Calculated properties

PbZnPdRu [P4mm], +0.8% biaxial strain in the (001) plane by PBEsol -> lowest zone-center optical phonon frequency (negative if imaginary) 84.67 cm⁻¹
Zn4Hg4S7Se [P3m1] by PET-OMat-S (machine-learned potential) -> lowest zone-center optical phonon frequency (negative if imaginary) 19.39 cm⁻¹
ScOF [R-3m] by PET-OMat-S (machine-learned potential) -> lowest zone-center optical phonon frequency (negative if imaginary) 174.3 cm⁻¹
H2TaNbO6 [C2/c] by MACE-MPA-0 (machine-learned potential) -> lowest zone-center optical phonon frequency (negative if imaginary) 33.37 cm⁻¹
Sr3HfZr2O9 [Cmmm] by SevenNet-l3i5 (machine-learned potential) -> lowest zone-center optical phonon frequency (negative if imaginary) -107.7 cm⁻¹
AgLiCl2 [I41/amd] by PET-MAD-S 1.6 (machine-learned potential) -> lowest zone-center optical phonon frequency (negative if imaginary) 29.34 cm⁻¹
MoWS4 [P-6m2], +2% uniaxial strain along [11-20] by GFN1-xTB (tight binding) (remark: doubtful: it relaxed to a cell whose proportions differ from the given one's by over 8%) -> lowest zone-center optical phonon frequency (negative if imaginary) 21.98 cm⁻¹
ScHF [F-43m] by PBE -> lowest zone-center optical phonon frequency (negative if imaginary) 313.5 cm⁻¹
Cs2GeCl6 [Fm-3m] by PBEsol -> lowest zone-center optical phonon frequency (negative if imaginary) 50.05 cm⁻¹, average ε∞ 2.997, n∞ (orientational average) 1.731, birefringence n∥ − n⊥ relative to the optic axis 0.000; vs lab value: refractive index = 1.68 (I1_1, at 589 nm)
LaYNi2S6 [P4/mmm] by PET-MAD-S 1.6 (machine-learned potential) -> lowest zone-center optical phonon frequency (negative if imaginary) -102.0 cm⁻¹
SnZrSr2O6 [I4/m] by MACE-MPA-0+D3(BJ) (machine-learned potential) -> lowest zone-center optical phonon frequency (negative if imaginary) -80.15 cm⁻¹
α-cristobalite SiO2 [P41212], +1.5% biaxial strain in the (001) plane, other dimensions held by PBEsol (remark: doubtful) -> lowest zone-center optical phonon frequency (negative if imaginary) 29.60 cm⁻¹